Formula; Case; Theory; Remark; Electron barrier (interface that the polarization points away from) [eV]; Electron barrier (interface that the polarization points toward) [eV]; Hole barrier (interface that the polarization points away from) [eV]; Hole barrier (interface that the polarization points toward) [eV]
SrRuO₃/t-PbTiO₃ (P4mm)/SrRuO₃ (001) junction with RuO₂-terminated electrodes at zero bias (short circuit); thickness 17 cation planes, terminated by PbO, in-plane biaxial strain -2%, SrRuO₃ in the cubic perovskite structure strained to match the ferroelectric, abrupt junctions, single-domain state; HSE06 band edges on the r2SCAN+rVV10 line-up; "this method missed its lab check; sensitive to spin; carriers spilled into the film in r2SCAN+rVV10, so barriers and fields reflect a pinned band edge, not the interface"; 2.06; 0.21; 0.91; 2.75
wurtzite ZnO(0001) capacitor with short-circuited Ir(111) electrodes; ferroelectric: 8 cation layers, single domain, electrodes: FCC Ir strained to the ferroelectric, interfaces: abrupt; PBEsol with a finer k-mesh on r2SCAN+rVV10 geometries; "the same calculation in HSE06 missed its lab check; carriers spilled into the film in r2SCAN+rVV10, so barriers and fields reflect a pinned band edge, not the interface"; -0.64; 0.16; 1.35; 0.55
wurtzite Al₀.₇₅Sc₀.₂₅N(0001) capacitor with short-circuited Cr(111) electrodes; thickness 8 cation layers, zigzag-chain ordering of the minority cation, bcc-Cr strained to the film's in-plane lattice, single domain, abrupt interfaces; r2SCAN+rVV10; "the same calculation in HSE06 missed its lab check; the electrode is strained by up to 7.1%; an electrode reconstructed; sensitive to spin"; 1.66; 1.73; 2.37; 2.30
a shorted capacitor of wurtzite Al0.67Sc0.33N (0001) between Ti-ended TiN(111) electrodes; 8 cation planes thick, ordered alloy with zigzag chains of the rarer cation, rock-salt TiN strained to fit the film, abrupt single-domain model, with 2/3 N added for each outermost cation at its top interface, polarized away from the top interface; TASK on r2SCAN+rVV10 geometries; "the same calculation in HSE06 missed its lab check; the electrode is strained by up to 5.6%; an electrode reconstructed"; 2.24; 2.08; 1.76; 1.92
short-circuited TaN(111)/Al₀.₆₇Sc₀.₃₃N(0001)/TaN(111) capacitor with a wurtzite film and Ta-terminated electrodes; tFE = 8 cation layers, ordered alloy (minority-cation zigzag chains), B1-TaN strained to match the FE, single domain, abrupt electrode/FE interfaces; LDA on r2SCAN+rVV10 geometries; "the same calculation in HSE06 missed its lab check; the electrode is strained by up to 5.4%; a band edge is near the Fermi level in r2SCAN+rVV10, so carriers may spill into the film"; 0.59; -0.07; 1.96; 2.61
a shorted capacitor of polar (Pca21) Hf0.5Zr0.5O2 (001) between Re(0001) electrodes; 8 cation planes thick, ordered alloy, hcp Re strained to fit the film, abrupt single-domain model, polarization counted from cubic fluorite; r2SCAN+rVV10; "the same calculation in HSE06 missed its lab check; the electrode is strained by up to 5.5%"; 1.67; 2.26; 2.97; 2.37
a shorted capacitor of wurtzite Al0.75Y0.25N (0001) between Si-ended NiSi2(111) electrodes; 8 cation planes thick, ordered alloy with zigzag chains of the rarer cation, fluorite-type NiSi2 strained to fit the film, abrupt single-domain model; PBEsol on r2SCAN+rVV10 geometries; the same calculation in HSE06 missed its lab check; 1.17; 0.85; 1.54; 1.86
short-circuited CoAl(110)/HfO₂(001)/CoAl(110) capacitor with a ferroelectric Pca2_1 film; MFM stack with abrupt interfaces, single-domain FE of 8 cation layers, CsCl-type CoAl strained to the FE lattice, P counted from nonpolar cubic fluorite; spin-polarized r2SCAN+rVV10 on geometries relaxed without spin; "the same calculation in HSE06 missed its lab check; the electrode is strained by up to 7.3%"; 1.75; 2.77; 3.29; 2.27
CoSi₂(001)/Pca2_1-Hf₀.₅Zr₀.₅O₂(001)/CoSi₂(001) junction in short circuit with Si termination of both electrodes; 8 cation planes thick, ordered alloy, fluorite-type CoSi2 strained to fit the film, abrupt single-domain model, polarization counted from cubic fluorite, with 1 O removed for each outermost cation at its top interface, polarized toward the top interface; r2SCAN+rVV10; "the same calculation in HSE06 missed its lab check; the electrode is strained by up to 5.1%"; 1.31; 0.40; 3.25; 4.16
wurtzite Ga₀.₆₇Sc₀.₃₃N(0001) capacitor with N-terminated WN(0001) electrodes under short-circuit boundary conditions; 8 cation layers, cation-ordered alloy with the minority species in zigzag chains, NiAs-structured WN strained into lattice match with the film, sharp-interface monodomain model; r2SCAN+rVV10; "the same calculation in HSE06 missed its lab check; an electrode reconstructed"; 2.97; 2.50; 0.47; 0.95
a shorted capacitor of wurtzite Al0.75Y0.25N (0001) between Si-ended CoSi2(111) electrodes; 8 cation planes thick, ordered alloy with zigzag chains of the rarer cation, fluorite-type CoSi2 strained to fit the film, abrupt single-domain model; PBEsol on r2SCAN+rVV10 geometries; "the same calculation in HSE06 missed its lab check; an electrode reconstructed"; 0.64; 1.13; 2.10; 1.60
MoN/o-ZrO₂/MoN stack in short circuit ((111)-oriented Pca2_1 film, Mo-terminated (0001) electrodes); MFM stack with abrupt interfaces, single-domain FE of 6 cation layers, NiAs-type MoN strained to the FE lattice, P counted from nonpolar cubic fluorite; PBEsol with a finer k-mesh on r2SCAN+rVV10 geometries; "the same calculation in HSE06 missed its lab check; the film became distorted at an interface"; 1.08; 0.88; 2.75; 2.95
a shorted capacitor of tetragonal (P4mm) PbTiO3 (001) between Pd(001) electrodes; 16 cation planes thick, ending in TiO2 below and PbO above, fcc Pd strained to fit the film, abrupt single-domain model, polarized away from the top interface; LDA on r2SCAN+rVV10 geometries; "the same calculation in HSE06 missed its lab check; carriers spilled into the film in r2SCAN+rVV10, so barriers and fields reflect a pinned band edge, not the interface"; 1.18; -0.15; 0.36; 1.68
SrRuO₃/t-BaTiO₃ (P4mm)/SrRuO₃ (001) junction with SrO-terminated electrodes at zero bias (short circuit); thickness 17 cation planes, terminated by TiO₂, in-plane biaxial strain -3%, SrRuO₃ in the cubic perovskite structure strained to match the ferroelectric, abrupt junctions, single-domain state; LDA on r2SCAN+rVV10 geometries; "the same calculation in HSE06 missed its lab check; sensitive to spin; carriers spilled into the film in r2SCAN+rVV10, so barriers and fields reflect a pinned band edge, not the interface"; 1.04; -0.24; 0.78; 2.05
tetragonal PbTiO₃(001) thin film (space group P4mm) with platinum (001) top and bottom electrodes shorted together; 17 cation planes thick, ending in PbO, fcc Pt strained to fit the film, single domain, with Ba in place of all the outermost cations at its top interface, polarized away from the top interface; TASK on r2SCAN+rVV10 geometries; "the same calculation in HSE06 missed its lab check; an interface reacted"; 1.88; 1.14; 0.66; 1.40
wurtzite GaN(0001) capacitor with short-circuited Pt(111) electrodes; ferroelectric: 8 cation layers, single domain, electrodes: FCC Pt strained to the ferroelectric, interfaces: abrupt; PBEsol in Quantum ESPRESSO on r2SCAN+rVV10 geometries; "the same calculation in HSE06 missed its lab check; in GaN, electron barriers came out too high and hole barriers too low"; 1.15; 1.22; 0.78; 0.71
FE KNbO₃ (tetragonal, P4mm, (001) orientation) contacted on both sides by VN(001) electrodes shorted together; 17 cation planes thick, ending in KO, rock-salt VN strained to fit the film, abrupt single-domain model, polarity named as it started; RPBE on r2SCAN+rVV10 geometries; "the same calculation in HSE06 missed its lab check; the film lost most of its polarization as it relaxed; carriers spilled into the film in r2SCAN+rVV10, so barriers and fields reflect a pinned band edge, not the interface; rough, as the potential in the film isn't linear"; -0.53; -0.56; 2.13; 2.15
a shorted capacitor of wurtzite AlN (0001) between Mo(110) electrodes; 8 cation planes thick, bcc Mo strained to fit the film, abrupt single-domain model; TASK on r2SCAN+rVV10 geometries; the same calculation in HSE06 missed its lab check; 3.03; 3.70; 3.00; 2.32
wurtzite Al₀.₈₆Sc₀.₁₄N(0001) capacitor with short-circuited Pt(111) electrodes; single-domain film of 8 cation layers, minority cations ordered in zigzag chains, sharp interfaces, fcc Pt electrodes strained to the film lattice; RPBE on r2SCAN+rVV10 geometries; the same calculation in HSE06 missed its lab check; 2.19; 2.40; 1.37; 1.17
a shorted capacitor of polar (Pca21) Hf0.5Zr0.5O2 (001) between W(110) electrodes; 8 cation planes thick, ordered alloy, bcc W strained to fit the film, abrupt single-domain model, polarization counted from cubic fluorite, with 1/2 O removed and 1/2 F added for each outermost cation at its top interface, polarized toward the top interface; LDA on r2SCAN+rVV10 geometries; the same calculation in HSE06 missed its lab check; 1.34; 1.40; 2.66; 2.59
a shorted capacitor of polar (Pca21) Hf0.5Zr0.5O2 (001) between RuAl(110) electrodes; 8 cation planes thick, ordered alloy, CsCl-type RuAl strained to fit the film, abrupt single-domain model, polarization counted from cubic fluorite; PBEsol with a finer k-mesh on r2SCAN+rVV10 geometries; the same calculation in HSE06 missed its lab check; 1.46; 1.33; 2.59; 2.71
a shorted capacitor of polar (Pca21) Hf0.5Zr0.5O2 (001) between Mo(110) electrodes; 8 cation planes thick, ordered alloy, bcc Mo strained to fit the film, abrupt single-domain model, polarization counted from cubic fluorite, with Ta in place of all the outermost cations and 1/2 O added for each outermost cation at its top interface, polarized toward the top interface; HSE06 band edges on the r2SCAN+rVV10 line-up; this method missed its lab check; 2.06; 1.66; 3.70; 4.10
short-circuited NbN(111)/ZnO(0001)/NbN(111) capacitor with a wurtzite film and N-terminated electrodes; single-domain film of 8 cation layers, sharp interfaces, rocksalt NbN electrodes strained to the film lattice; RPBE on r2SCAN+rVV10 geometries; "the same calculation in HSE06 missed its lab check; an electrode reconstructed; sensitive to the k-mesh; carriers spilled into the film in r2SCAN+rVV10, so barriers and fields reflect a pinned band edge, not the interface"; -0.65; -0.13; 1.56; 1.05
shorted capacitor of wurtzite Al0.67Sc0.33N (0001) on Ti-ended TiN(111) and under Ru(0001); 8 cation planes thick, ordered alloy with zigzag chains of the rarer cation, rock-salt TiN and hcp Ru strained to fit the film, abrupt single-domain model, polarized away from the top interface; r2SCAN+rVV10; "the same calculation in HSE06 missed its lab check; the bottom electrode is strained by up to 5.6%"; 1.63; 1.73; 1.70; 1.60
TiN/o-Hf₀.₅Zr₀.₅O₂/TiN stack in short circuit ((001)-oriented Pca2_1 film, Ti-terminated (111) electrodes); 8 cation planes thick, ordered alloy, rock-salt TiN strained to fit the film, abrupt single-domain model, polarization counted from cubic fluorite, with 1 O added for each outermost cation at its top interface, polarized toward the top interface; r2SCAN+rVV10; "the same calculation in HSE06 missed its lab check; a band edge is near the Fermi level in r2SCAN+rVV10, so carriers may spill into the film"; 0.87; 0.27; 3.74; 4.34
tetragonal BaTiO₃(001) thin film (space group P4mm) with platinum (001) top and bottom electrodes shorted together; abrupt interfaces, fcc Pt strained to match a single-domain film of 16 cation planes, TiO₂-terminated below and BaO-terminated above, Pup state formed spontaneously from P_down; TASK on r2SCAN+rVV10 geometries; the same calculation in HSE06 missed its lab check; 0.58; 1.29; 2.06; 1.35
short-circuited Ru(0001)/Pca2_1-Hf₀.₅Zr₀.₅O₂(111)/Ru(0001) heterostructure; tFE = 6 cation layers, ordered cations, hcp-Ru strained to the FE lattice, abrupt monodomain model, P vs. cubic fluorite, 1/2 extra F per outermost cation at the FE/top electrode interface, Pup state; PBEsol on r2SCAN+rVV10 geometries; the same calculation in HSE06 missed its lab check; 1.61; 1.84; 2.46; 2.23
wurtzite Al₀.₆₇Sc₀.₃₃N(0001) capacitor with short-circuited V(001) electrodes; 8 cation planes thick, ordered alloy with zigzag chains of the rarer cation, bcc V strained to fit the film, single domain; HSE06 band edges on the r2SCAN+rVV10 line-up; "this method missed its lab check; the electrode is strained by up to 5.4%; an interface reacted; a band edge is near the Fermi level in r2SCAN+rVV10, so carriers may spill into the film"; 1.37; 0.55; 2.65; 3.47
a shorted capacitor of wurtzite Al0.67Sc0.33N (0001) between Al-ended IrAl(001) electrodes; 8 cation planes thick, ordered alloy with zigzag chains of the rarer cation, CsCl-type IrAl strained to fit the film, abrupt single-domain model; TASK on r2SCAN+rVV10 geometries; "the same calculation in HSE06 missed its lab check; the electrode is strained by up to 5.7%"; 0.62; 2.00; 3.46; 2.08
wurtzite AlN(0001) capacitor with Zr-terminated ZrB₂(0001) electrodes under short-circuit boundary conditions; monodomain ferroelectric 8 cation layers thick, AlB₂-type ZrB₂ constrained to its in-plane lattice, abrupt interfaces; PBEsol on r2SCAN+rVV10 geometries; the same calculation in HSE06 missed its lab check; 0.35; 2.40; 3.93; 1.88
(0001) slab of Al₀.₆₇Sc₀.₃₃N in the wurtzite structure between the RuO₂ faces of shorted SrRuO₃(001) electrodes; 8 cation planes thick, ordered alloy with zigzag chains of the rarer cation, cubic perovskite SrRuO3 strained to fit the film, single domain; RPBE on r2SCAN+rVV10 geometries; "the same calculation in HSE06 missed its lab check; the electrode is strained by up to 6.2%; an electrode reconstructed; an interface reacted; a band edge is near the Fermi level in r2SCAN+rVV10, so carriers may spill into the film"; 2.44; 1.18; 0.05; 1.31
a shorted capacitor of wurtzite AlN (0001) between Si-ended CoSi2(001) electrodes; 8 cation planes thick, fluorite-type CoSi2 strained to fit the film, abrupt single-domain model; PBEsol with a finer k-mesh on r2SCAN+rVV10 geometries; "the same calculation in HSE06 missed its lab check; an electrode reconstructed"; 1.14; 2.21; 3.11; 2.04